Calculated properties

Compound	Space group	Theory	Net magnetic moment [μB/atom]
FePdCl6	C2	r2SCAN+U+rVV10	0.00
SrHg2Ge2	I4/mmm	r²SCAN	0.00
Li2IrIn	F-43m	r²SCAN	0.00
PaPt2Ga	P63/mmc	r²SCAN	0.00
AuGeP	R3m	r2SCAN+rVV10	0.00
Cs2PdO2	Immm	r2SCAN+rVV10	0.00
hafnium oxysulfide (HfOS)	P2_13	GGA-PBE	0.00
Cs4CrAgAs3	Pm	r2SCAN+rVV10	0.00